intermetallic BaIn4Ga3 in P4/mmm, No. 123 | r²SCAN | a: 4.976 angstrom | c lattice constant: 8.296 angstrom
Y2Zn2Al in P4/mbm, (100) surface, 10.4 Å film | PBEsol | near-Fermi-level density of states (DOS, window half-width ≈ 0.2 eV): 0.935 states/eV per atom
ZrTaCSn in P-3m1 | HSE06 | near-Fermi-level density of states (DOS, window half-width ≈ 0.2 eV): 0.317 states/eV per atom
Au4ZnGe in Fddd, (010) surface, 4.5 Å film | HSE06 | near-Fermi-level density of states (DOS, window half-width ≈ 0.2 eV): 0.317 states/eV per atom
europium rhodium silicide EuRhSi3 in I4mm, No. 107, V_Eu (q = 0), 25-site supercell, all Δμ = 0 relative to the elemental phases | MACE-MPA-0 (machine-learned potential) | ΔE_f: 3.52 eV
Ni5Pd3Cu4Sn4 in Pmmm | r²SCAN | average volume per atom: 13.9 Å³/atom
ordered YGa1.5Al1.5 in R-3m, No. 166 | PBEsol | near-Fermi-level density of states (DOS, window half-width ≈ 0.4 eV): 0.358 states/eV per atom
ordered Ge0.5Si0.5O2 in P-42_1m, No. 113, Ge_Si (q = 0), 24-atom supercell | r²SCAN | mean radial displacement of the defect's first coordination shell (positive outward): 0.066 angstrom | greatest distance moved by any host atom: 0.083 angstrom
lanthanum copper antimonide LaCu2Sb2 in Cmme, No. 67, Bi_Sb (4-fold site), 1 in every 12 substituted | PET-OMat-S (machine-learned potential) | substitutional energy: 0.45 eV
Ga2Al4P3Sb3 in P-4m2 | LC-ωPBE (remark: doubtful: the k-mesh, or the interpolation on it, may be too coarse) | calculated maximum bandgap in the neighbourhood of the Fermi energy: 5.645 eV | calculated energy of the lowest unoccupied state relative to the highest occupied state: 5.645 eV
As2SeTeTiZr in Imm2, No. 44 | PBEsol | near-Fermi-level density of states (DOS, window half-width ≈ 0.4 eV): 0.197 states/eV per atom | ZrTiAs2Te2–ZrTiAs2Se2 mixing energy (Imm2 endmembers as reference): 26.63 meV atom⁻¹
As5Sc6Te in C2/m, No. 12 | r²SCAN+D3(BJ) | near-Fermi-level density of states (DOS, window half-width ≈ 0.4 eV): 0.218 states/eV per atom
tantalum titanium phosphide TaTi3P4 in C2, No. 5 | r²SCAN | average volume per atom: 15.6 Å³/atom
HfGeO4 (hafnium germanate) in C2/c, No. 15, In_Hf, 1 in every 4 substituted | r²SCAN | cell spin magnetic moment: 0.999 μ_B | maximum atom-resolved spin moment: 0.091 μ_B
Ti6Ir7Al16 in Fm-3m, Au substituting for Ir (site 1 of 2), 1 in 7 | mBEEF | near-Fermi-level density of states (DOS, window half-width ≈ 0.4 eV): 0.390 states/eV per atom
ordered Cd0.6Hg0.4Te in Cm, No. 8, As_Te (next to 4 Cd), 1 in every 15 substituted | PBEsol | substitutional energy: 1.25 eV